Computed values

Q: What does M08-HX give for Pb5STe4 [#166]?
A: The theoretical band gap is 3.47 eV.

Q: What does HISS give for Li7O6Ta [#146]?
A: The theoretical smallest direct gap is 7.204 eV.

Task: estimate the DFT (r2SCAN) result for Co2IrV3 [#12].
Answer: volume 12.2 Å³/atom

Q: What does DFT (LDA) give for HfV2Al2In2 [Imm2] (remark: doubtful: it includes the strain energy of another functional's geometry)?
A: The energy of mixing from HfV2In4 and HfV2Al4 in the I4/mmm structure is 22.68 meV/atom.

Q: What does DFT (r2SCAN) give for GaAlP2 [P3m1] (+3% uniaxial strain along [11-20])?
A: The lattice constant a is 3.854 Å, the lattice constant c is 6.316 Å, the density is 3.182 g/cm³, the mean distance to the nearest neighbour is 2.364 Å, the shortest distance from Ga to its first shell of neighbours is 2.366 Å and the longest distance from Ga to its first shell of neighbours is 2.391 Å.

Task: estimate the PET-OMAD-S+D3(BJ) (machine-learned potential) result for HgMgS3Zn [#156].
Answer: elastic constant C44 16.55 GPa, Poisson's ratio (Hill average) 0.369, longitudinal speed of sound in a polycrystal 4.314 km/s, transverse speed of sound in a polycrystal 1.965 km/s and elastic Debye temperature 236.8 K

Task: estimate the hybrid DFT (HSE06) result for MnPd5 [#65] (remark: without LO-TO splitting).
Answer: top optical phonon 214 cm-1

Task: estimate the HISS result for Pd2PtV [#123] (-2.4% biaxial strain in the (100) plane) (remark: doubtful: the cells may be in different spin or electronic states, so their differences needn't come from the stated change).
Answer: volume 14.6 Å³/atom

Q: What does PET-OMat-S (machine-learned potential) give for AlBi2Ga3P2 [#38]?
A: The bulk modulus is 51 GPa.

Task: estimate the DFT (PBEsol) result for I4LiNa2Tl [#65].
Answer: bulk modulus 19 GPa

Task: estimate the hybrid DFT (HSE06) result for CoIrPt8 [P4/m].
Answer: density of states within about 0.4 eV of the Fermi level 0.711 states/eV per atom, spin polarisation near the Fermi level -16.44 % and largest spin moment on one atom 2.529 μB

Q: What does hybrid DFT (HSE06) give for Zr2CSn [R-3m]?
A: The density of states within about 0.2 eV of the Fermi level is 0.406 states/eV per atom and the mean Fermi velocity is 5.857 10⁵ m/s.

Q: What does PET-OMAD-S (machine-learned potential) give for half-Heusler RhSnTa?
A: The shear modulus (Hill average) is 73.95 GPa, the Young's modulus (Hill average) is 194.2 GPa, the elastic constant C11 is 268.2 GPa, the elastic constant C12 is 125.5 GPa, the elastic constant C44 is 75.72 GPa and the Poisson's ratio (Hill average) is 0.313.

Task: estimate the MACE-MPA-0 (machine-learned potential) result for Sr2ScO3H [I4mm].
Answer: volume 15.3 Å³/atom

Q: What does DFT (PBEsol) give for Ge5Si2C [Cmm2] (remark: without LO-TO splitting)?
A: The top optical phonon is 585 cm-1.

As measured, PbSe (Fm-3m) has a zone-centre TO phonon of 5.4 meV (far-infrared reflection).
Task: estimate the DFT (LDA) result for rock-salt lead selenide (remark: without LO-TO splitting).
Answer: top optical phonon 65 cm-1

Task: estimate the AK13 result for CdGaInSe2Te2 [#5] (at 4 GPa).
Answer: theoretical smallest direct gap 2.183 eV

Task: estimate the DFT (LDA) result for Al2In2N3P [#8] (+0.5% uniaxial strain along [001]).
Answer: volume 14.8 Å³/atom

Task: estimate the MVS result for RuNiSi2 [Cm].
Answer: density of states within about 0.2 eV of the Fermi level 0.295 states/eV per atom and mean Fermi velocity 3.290 10⁵ m/s

Task: estimate the PET-MAD-S 1.6 (machine-learned potential) result for 3R-copper aluminum oxide (-3% biaxial strain in the (11-20) plane, other dimensions held).
Answer: energy relative to the unstrained cell 31.57 meV/atom and mean in-plane stress, positive in tension -18.42 GPa

Task: estimate the DFT (r2SCAN) result for Li4O6SnTi [#12] (remark: doubtful: the cell and its end members may not have kept one structure).
Answer: energy of mixing from Li2SnO3 and Li2TiO3 in the Cmmm structure 23.07 meV/atom

Task: estimate the PET-OMat-S (machine-learned potential) result for CdTi2C [R3m].
Answer: volume 15.2 Å³/atom

Q: What does HISS give for Pd5AgTe [P4/mmm]?
A: The volume is 17.1 Å³/atom.

Q: What does PET-OMAD-S (machine-learned potential) give for SeSi2TeZr2 [#99] (+2% biaxial strain in the (110) plane) (remark: without LO-TO splitting)?
A: The top optical phonon is 322 cm-1.

Q: What does PBEsol+DMFT give for Cs2F6MnV [#225]?
A: The theoretical band gap is 5.21 eV.

Task: estimate the hybrid DFT (HSE06) result for GeMoNbTi [#99].
Answer: theoretical band gap 0.00 eV

Task: estimate the DFT (PBEsol) result for AgPd2S3 [#164].
Answer: energy of formation -0.30 eV/atom

Task: estimate the hybrid DFT (HSE06) result for ditantalum silicide [#140] (remark: without LO-TO splitting).
Answer: top optical phonon 440 cm-1

Q: What does DFT (PBEsol) give for Ag2As3CuSr3 [#155]?
A: The longitudinal speed of sound in a polycrystal is 4.175 km/s, the transverse speed of sound in a polycrystal is 2.383 km/s and the elastic Debye temperature is 274.8 K.

Task: estimate the PET-OMAD-S (machine-learned potential) result for LuO7ScSi2 [#5].
Answer: shear modulus (Hill average) 62.44 GPa, Young's modulus (Hill average) 163.1 GPa, highest zone-centre vibration of the computed cell 1078 cm⁻¹, energy of mixing from Sc2Si2O7 and Lu2Si2O7 in the C2/m structure 2.988 meV/atom, Poisson's ratio (Hill average) 0.306 and longitudinal speed of sound in a polycrystal 6.774 km/s

Q: What does AM05 give for Cu2GeSiY [#107]?
A: The bulk modulus is 125 GPa.

Task: estimate the r2SCAN+SOC result for CsN2 [#139] (on the lattice of CsO2).
Answer: density of states within about 0.2 eV of the Fermi level 0.577 states/eV per atom and mean Fermi velocity 4.209 10⁵ m/s